1. tetragonal barium titanate in P4mm, -1% uniaxial strain along [001]: SevenNet-0 (machine-learned potential) energy relative to the unstrained cell 0.219 meV/atom, uniaxial stress, positive in tension -0.519 GPa
2. NbO₆Pb₂Ti in P4/mmm, +3.6% biaxial strain in the (110) plane: PET-OMat-S (machine-learned potential) energy relative to the unstrained cell 26.98 meV/atom, mean in-plane stress, positive in tension 8.704 GPa
3. Ba3TaTi2O9 in P4/mmm, +3.38% shear strain between [100] and [001]: SevenNet-l3i5 (machine-learned potential) energy relative to the unstrained cell 4.355 meV/atom, shear stress 3.039 GPa
4. ordered ZrSe₁.₅S₁.₅, 2D form, -2% biaxial strain in its plane: LDA energy relative to the unstrained cell 7.695 meV/atom, mean in-plane stress, positive in tension -2.421 N/m
5. CoHf₂Pt₃Si₄ in P4̄m2, +1.5% biaxial strain in the (001) plane: MACE-MPA-0 (machine-learned potential) energy relative to the unstrained cell 4.373 meV/atom, mean in-plane stress, positive in tension 2.965 GPa
6. AgAl₆AuHf₄ in C2/m, +1% biaxial strain in the (001) plane: PBEsol energy relative to the unstrained cell 2.893 meV/atom, mean in-plane stress, positive in tension 2.745 GPa
7. GeHfO4 in P21/m, +3% uniaxial strain along [100], other dimensions held: SevenNet-l3i5 (machine-learned potential) (remark: doubtful) energy relative to the unstrained cell 9.193 meV/atom, uniaxial stress, positive in tension 5.396 GPa
8. rutile tin dioxide in P4₂/mnm, +2% biaxial strain in the (001) plane: rigid-ion Morse (force field) energy relative to the unstrained cell 11.69 meV/atom, mean in-plane stress, positive in tension 7.595 GPa
9. AsGaPTl in P3m1, +2% uniaxial strain along [0001], other dimensions held: PBEsol energy relative to the unstrained cell 3.746 meV/atom, uniaxial stress, positive in tension 2.479 GPa
10. W3MoO12 in Pmmm, +1% uniaxial strain along [100], other dimensions held: CHGNet 0.3.0 (machine-learned potential) energy relative to the unstrained cell 2.225 meV/atom, uniaxial stress, positive in tension 5.104 GPa
11. zinc blende ZnS in F4̄3m, +1% biaxial strain in the (001) plane: PBEsol energy relative to the unstrained cell 0.901 meV/atom, mean in-plane stress, positive in tension 0.905 GPa
12. PbGeC2 in P-4m2, +2% uniaxial strain along [110]: PBEsol energy relative to the unstrained cell 3.009 meV/atom, uniaxial stress, positive in tension 3.378 GPa